DFT results

formula; system; functional; remark; binding energy (positive if bound) relative to 2 separate atoms of interstitial H 5.3 Å into the amorphous Al2O3 (Fermi level at the VBM of β-Ga2O3) [eV]; binding energy (positive if bound) relative to 2 separate atoms of interstitial H 5.3 Å into the amorphous Al2O3 (Fermi level at mid-gap of β-Ga2O3) [eV]
near-interface O vacancy complexed with 2 H atoms at a-Al2O3/β-Ga2O3(-201); 3.1 Å into the amorphous Al2O3 from interface 1; DFT (r2SCAN); "one site in one model; a lower structure may be missing; the passivant doesn't stay bonded at the defect; its depth differs with its charge; not checked against measurements"; -1.83; -1.83